Simulation summary

- 4H-SiC in P63mc, C-Mg pair (C_Si–Mg_Si), 4H polytype, charge +1, spin 3/2, on the hexagonal site of Si and the quasi-cubic site of Si, about Cs symmetry, nucleus: Si with 4 C at 1.87 to 1.88 Å, 1.87 Å from the atom with the most spin: DD-PBE0 on HSE06 geometries (remark: the isotropic part lacks core polarization) isotropic HFCC of ²⁹Si 9.47 MHz, ²⁹Si anisotropic hyperfine parameter b (with A∥ = a + 2b) 0.20 MHz